Simulation summary

Formula; System; Method; Remark; Result
gaseous Ti(O)H; name: hydridooxotitanium; ωB97M-V//ωB97X-D3(BJ); -; AEA 1.05 eV
gaseous Ge(OH)(iPr-amd); name: (N,N'-diisopropylacetamidinato)(hydroxo)germanium; B2GP-PLYP-D3(BJ)//ωB97X-D3(BJ); "not checked against measurements; the ion is at best metastable; a dipole-bound anion wouldn't show in this basis"; adiabatic electron affinity (anion optimises to a rearranged structure) -0.07 eV
gaseous ZrO; name: zirconium monoxide; CCSD(T)//ωB97X-D3(BJ); a ground state's spin is unsure; AEA 1.20 eV